DFT results

compound & space group & case & functional & remark & result \\
\hline
rhombohedral Ag$_{4}$Cu$_{3}$ & R-3m & - & r2SCAN & - & a-axis length 2.794 Å; lattice parameter c 46.43 Å \\
tetragonal Pd$_{4}$RuTi$_{3}$ & P4/mmm & substitutional platinum impurity at the palladium site (next to 8 Pd, 1 Ru and 5 Ti), 1/16 substitution & r2SCAN+SOC & doubtful: it includes the strain energy of another functional's geometry & substitution energy E$_{sub}$ -0.52 eV \\
V3C2 & Cmcm & - & r2SCAN & - & atomic volume 9.7 Å³ per atom \\
triclinic WZr$_{5}$ & P-1 & - & HSE06 & - & mean density of states in a window of roughly ±0.4 eV centred on E$_{F}$ 0.988 states/eV per atom \\
orthorhombic Mo$_{3}$Nb$_{2}$W & Cmmm & (010)-oriented surface, thickness t = 13.5 Å & HSE06 & doubtful: it includes the strain energy of another functional's geometry & surface energy per unit area 3.15 J/m² \\
tetragonal AuLa$_{2}$Ni$_{4}$Sb$_{3}$ & P-4m2 & substitutional silver impurity at the gold site, 1/4 substitution & r2SCAN+rVV10 & - & mean density of states in a window of roughly ±0.4 eV centred on E$_{F}$ 0.538 states/eV per atom \\
NbFe4B2 & Cmmm & (100) surface, 6.7 Å film & HSE06 & doubtful & vacuum work function 4.46 eV \\
monoclinic Cd$_{4}$STe$_{4}$Zn & Cm & substitutional bismuth impurity at the tellurium site (site 2 of 4), 1/12 substitution & PET-MAD-S 1.6+D3(BJ) (machine-learned potential) & - & substitution energy E$_{sub}$ 1.70 eV \\
tetragonal Pd$_{3}$V$_{2}$ & I4/mmm & (110)-oriented surface, thickness t = 5.7 Å & r2SCAN & - & surface energy per unit area 2.17 J/m² \\
beta-zirconium monosilicide & Cmcm & (100)-oriented surface, thickness t = 7.5 Å & BLYP & - & mean density of states in a window of roughly ±0.2 eV centred on E$_{F}$ 0.773 states/eV per atom \\
orthorhombic N$_{3}$NbZr$_{3}$ & Cmcm & (001)-oriented surface, thickness t = 4.6 Å & r2SCAN & - & surface energy per unit area 1.68 J/m² \\
tetragonal MoW$_{4}$ & I4/m & - & MS-B86bl & - & mean density of states in a window of roughly ±0.2 eV centred on E$_{F}$ 0.472 states/eV per atom \\
Ba2Au3Zn4Ge & P-4m2 & neutral Au interstitial, 30-atom cell, from the pure elements & r2SCAN+SOC & doubtful: it includes the strain energy of another functional's geometry & formation energy 0.98 eV \\
monoclinic C$_{6}$MoTa$_{4}$V & C2/m & - & r2SCAN & - & a-axis length 10.34 Å; b lattice parameter 3.111 Å; lattice parameter c 8.814 Å; crystallographic density D$_{x}$ 12.21 g/cm³; mean NN distance 2.184 Å; conventional-cell β 115.2 degrees \\
trigonal B$_{2}$F$_{2}$O$_{3}$Sn & P31m & 2D sheet, 3L & r2SCAN+rVV10 & doubtful & vacuum work function 10.23 eV \\
WTiSiGe3 & C2 & neutral W vacancy, 36-atom cell, from the pure elements & PBEsol & - & formation energy 1.19 eV \\